Simulation summary

r²SCAN+rVV10 predicts that thallium hafnium bromide (Tl$_2$HfBr$_6$) (Fm$\bar{3}$m, cubic) has a formation energy per atom of -1.4 eV atom⁻¹.
r²SCAN+rVV10 predicts that silver gold sulfide (Ag$_3$Au$_5$S$_4$) (P$\bar{1}$, triclinic) has a formation energy per atom of -0.1 eV atom⁻¹.
r²SCAN+rVV10 gives intermetallic RhBi$_3$ (Pnma, orthorhombic) a formation energy per atom of -0.1 eV atom⁻¹.
PBE predicts that ZrCu4In (F-43m) has a formation energy per atom of -0.1 eV atom⁻¹.
r2SCAN predicts that intermetallic La$_2$PtSn$_6$ (Cmmm, orthorhombic) has a formation energy per atom of -0.7 eV atom⁻¹.
r2SCAN gives Li$_2$Be$_6$GeN$_6$ (P$\bar{3}$1m, trigonal) a formation energy per atom of -0.9 eV atom⁻¹.
r2SCAN gives nickel aluminum silicide (Ni$_3$Al$_6$Si) (R$\bar{3}$m, rhombohedral) (ISPIN = 1) a formation energy per atom of -0.5 eV atom⁻¹.
r²SCANh gives Fr$_2$SiS$_3$ (P4$_2$/m, tetragonal) a formation energy per atom of -1.3 eV atom⁻¹.
r2SCAN gives intermetallic Mn$_2$Ni$_4$InSn (P4/mmm, tetragonal) a formation energy per atom of -0.2 eV atom⁻¹.
r2SCAN predicts that potassium copper palladium fluoride (KCuPdF$_6$) (Pmmm, orthorhombic) has a formation energy per atom of -2.0 eV atom⁻¹.
r²SCAN+U gives rubidium iron palladium fluoride (RbFePdF$_6$) (Pmmm, orthorhombic) a formation energy per atom of -2.3 eV atom⁻¹.
r2SCAN predicts that calcium sulphate (CaSO$_4$) (P4$_2$/mcm, tetragonal) has a formation energy per atom of -2.2 eV atom⁻¹. Measurements on CaSO4 (anhydrite, Cmcm) find a formation enthalpy of -342.76 kcal/mol (298 K, insoluble form).
r²SCAN+rVV10 predicts that ordered MnSe$_{0.4}$S$_{0.6}$ (R$\bar{3}$m, rhombohedral) has a formation energy per atom of -1.0 eV atom⁻¹.
r2SCAN predicts that intermetallic YRh$_2$PtGa$_2$ (Cmmm, orthorhombic) has a formation energy per atom of -0.9 eV atom⁻¹.
r²SCAN+D4 predicts that IrTeI (C2/m, monoclinic) has a formation energy per atom of -0.2 eV atom⁻¹.
r2SCAN predicts that barium molybdenum oxide (Ba$_3$MoO$_6$) (P2$_1$/c, monoclinic) has a formation energy per atom of -2.8 eV atom⁻¹.
r²SCAN+rVV10 predicts that V$_3$Si$_4$O$_{10}$F$_2$ (C2/m, monoclinic) has a formation energy per atom of -2.9 eV atom⁻¹.
r2SCAN predicts that sodium silver mercury fluoride (Na$_4$AgHgF$_8$) (Cmmm, orthorhombic) has a formation energy per atom of -2.3 eV atom⁻¹.
PBEsol gives CsPbPS$_4$ (P2$_1$2$_1$2$_1$, orthorhombic) a formation energy per atom of -0.7 eV atom⁻¹.
r²SCAN+rVV10 gives AgAsSe$_2$ (R3m, rhombohedral) a formation energy per atom of 0.0 eV atom⁻¹. Experimentally, AgAsSe2 (phase not stated) has a formation enthalpy of -54.4 kJ/mol (298 K, EMF).
r2SCAN predicts that platinum(IV) oxide (PtO$_2$) (Pa$\bar{3}$, cubic) has a formation energy per atom of -0.6 eV atom⁻¹. Experiment gives PtO2 (phase not stated) a formation enthalpy of -0.46287 eV/atom (298 K).
r2SCAN gives ruthenium osmium vanadium oxide (RuOsVO$_6$) (P4$_2$nm, tetragonal) a formation energy per atom of -1.6 eV atom⁻¹.
r2SCAN gives Sr$_2$Cu$_2$MnO$_2$Se$_2$ (I4/mmm, tetragonal) a formation energy per atom of -1.7 eV atom⁻¹.
PBE gives Heusler Co$_2$NbAl a formation energy per atom of -0.4 eV atom⁻¹.